When the removal of one surface atom as SiF4(g) on α-quartz SiO2(0001) with 9.7 F per nm², after adsorbing 4.2 HF per nm² (1.44 nm² cell) is calculated with RPBE//r2SCAN+rVV10 (remark: not checked against measurements; a rebuilt layer, which a real surface needn't reach; an upper bound), the removal energy (at the easiest site found, with any ligands taken from the surface) is 0.17 eV.
We ran HSE06//r2SCAN+rVV10 on the removal of one surface atom as SiS(g) on initially bare 4H-SiC(112̄0) after adsorption of 7.5 S per nm² (1.07 nm² surface cell) (remark: not checked against measurements; an upper bound) and found that its removal energy (at the easiest site found, with any ligands taken from the surface) is 5.45 eV.